Simulation summary

B7N4P3 in Cm, 2D form, 2L
functional: HSE06+D3
calculated Eg: 1.86 eV

Mn3TaTi2 in P4/mmm, (1 0 1) face, 11.3 Å slab
functional: DFT-PBEsol
remark: doubtful
calculated Eg: 0.00 eV

SbAs3Ag4Se8 in R-3m
functional: r2SCAN+D3(BJ)
calculated Eg: 0.00 eV

NiVLaP2 in I-4m2, (1 0 0) face, 7.6 Å slab
functional: DFT-HSE06
calculated Eg: 0.36 eV

Sr2AlBiO6 in I4/m, (100) surface, 5.6 Å film
functional: r2SCAN+rVV10
calculated Eg: 1.27 eV

Pt4Pd5Zn4 in I4/m, (110) surface, 13.7 Å film
functional: DFT-HSE06
calculated Eg: 0.00 eV

WGeAs in C2/m, (0 1 0) face, 4.9 Å slab
functional: DFT-PBEsol
calculated Eg: 0.00 eV

MnMoV2 in Fm-3m, (1 1 0) face, 6.2 Å slab
functional: DFT-r2SCAN
remark: doubtful
calculated Eg: 0.00 eV